Calculated properties

At the r²SCAN shifted to the HSE06 gap level, Ag3SbF12 (P-1) shows a real part of the refractive index for E ∥ c at 589 nm of 2.73, an index of refraction at 37° to the a-axis for a wavelength of 589 nm of 1.97 and a refractive index at 589 nm in a direction 39° from the b axis of 2.26. According to r²SCAN+U+rVV10, C4H16Mn2N2O14P2 (P21/c) has a minimum H–O interatomic distance of 0.98 Å, a minimum N–H interatomic distance of 1.03 Å, a minimum H–C interatomic distance of 1.09 Å, a minimum C–O interatomic distance of 1.25 Å, a minimum P–O interatomic distance of 1.52 Å and a minimum Mn–O interatomic distance of 2.10 Å. At the HSE06 level, CaLaMgTaO$_{6}$ (Pc) shows a calculated smallest direct gap of 5.91 eV, a calculated energy gap including spin-orbit interaction of 5.84 eV and a calculated minimum direct band gap with spin-orbit coupling of 5.84 eV. According to r2SCAN, NdOs2Si2 (I4/mmm) has an average net Bader charge per Nd atom of 1.65 e, an average net Bader charge per Os atom of -1.46 e and an average net Bader charge per Si atom of 0.63 e.